First-principles data

| Compound | Space group | Case | Functional | Remark | Result |
|---|---|---|---|---|---|
| HfTiV₂N₄ | R3m | (112̄0) slab, 4.5 Å slab | HSE06 | - | E_vac − E_F 3.29 eV |
| TiNi₂ZnAl₄ | I4/mmm | Zr-for-Ti substitution (ZrTi), sublattice concentration 1/4 | HSE06 | - | substitution energy E_sub -0.32 eV |
| FeNi₅ | P4/mmm | (110) slab, 6.9 Å slab | r2SCAN | - | computed energy gap 0.00 eV |
| MgCe2Si2 | P4/mbm | neutral Si-on-Mg antisite, 30-atom cell | PBEsol | - | average outward breathing displacement of the defect's nearest neighbours 0.041 Å; maximum displacement of a host atom from its unrelaxed position 0.141 Å |
| TaSe₂H | R3m | - | mBEEF | - | electron band mass 0.59 mₑ |
| KRhSe2 | R-3m | (11-20) surface, 7.7 Å film | HSE06 | - | electron affinity (EA) 3.01 eV |
| GeSi₇ | P1 | neutral vacant Si site (VSi) (site 1 of 14), periodic cell with 32 atoms | PBEsol | - | average outward breathing displacement of the defect's nearest neighbours -0.213 Å; maximum displacement of a host atom from its unrelaxed position 0.396 Å |
| VSnS₄ | Imma | (110) slab, 7.4 Å slab | r2SCAN | doubtful | spin polarization near E_F 21.84 % |